SevenNet-0+D3(BJ) (machine-learned potential) run on triclinic ZrS₂I₂ (P1̄), under biaxial strain of +0.5% in the (001) plane finished: energy relative to the unstrained cell = 0.211 meV/atom, mean in-plane stress, positive in tension = 0.240 GPa
DFT (r2SCAN) run on In5GaAs3Sb3 (Pmm2), -0.75% biaxial strain in the (100) plane finished: energy relative to the unstrained cell = 1.136 meV/atom, mean in-plane stress, positive in tension = -0.738 GPa
PET-OMat-S (machine-learned potential) run on orthorhombic GaIn₄P₃As₂ (Imm2), under biaxial strain of +2% in the (001) plane finished: energy relative to the unstrained cell = 5.259 meV/atom, mean in-plane stress, positive in tension = 1.578 GPa
PET-OMat-S (machine-learned potential) run on wurtzite BeO (P63mc), -3.6% uniaxial strain along [1-100] finished: energy relative to the unstrained cell = 10.90 meV/atom, uniaxial stress, positive in tension = -14.23 GPa
DFT (r2SCAN) run on tetragonal SnMg₂S₄ (I4̄2m), under biaxial strain of +3.6% in the (100) plane, other dimensions fixed finished: energy relative to the unstrained cell = 13.50 meV/atom, mean in-plane stress, positive in tension = 2.314 GPa
MACE-MPA-0 (machine-learned potential) run on tetragonal Pt₄Co (I4/mmm), under biaxial strain of -0.8% in the (001) plane finished: energy relative to the unstrained cell = 1.769 meV/atom, mean in-plane stress, positive in tension = -2.442 GPa
GFN1-xTB (tight binding) run on tetragonal AlPt₈ (I4/mmm), -3% uniaxial strain parallel to [001] finished: energy relative to the unstrained cell = 3.966 meV/atom, uniaxial stress, positive in tension = -2.316 GPa
MACE-MPA-0 (machine-learned potential) run on monoclinic Ti₂HfSe₆ (C2/m), under biaxial strain of -2.4% in the (001) plane finished: energy relative to the unstrained cell = 6.415 meV/atom, mean in-plane stress, positive in tension = -1.769 GPa
MEAM (force field) run on tetragonal AlPd₇ (I4/mmm), under biaxial strain of -1.6% in the (001) plane finished: energy relative to the unstrained cell = 3.225 meV/atom, mean in-plane stress, positive in tension = -2.194 GPa
DFT (PBEsol) run on Ga3NAs2 (I-4m2), +0.8% biaxial strain in the (001) plane finished: energy relative to the unstrained cell = 1.027 meV/atom, mean in-plane stress, positive in tension = 1.132 GPa
PET-MAD-S 1.6 (machine-learned potential) run on Ti4GaSn (P-6m2), +0.5% biaxial strain in the (0001) plane finished: energy relative to the unstrained cell = 0.778 meV/atom, mean in-plane stress, positive in tension = 1.427 GPa
PET-OMAD-S+D3(BJ) (machine-learned potential) run on monoclinic SiSSe (P2₁/c), +1% uniaxial strain parallel to [001] finished: energy relative to the unstrained cell = 0.423 meV/atom, uniaxial stress, positive in tension = 0.630 GPa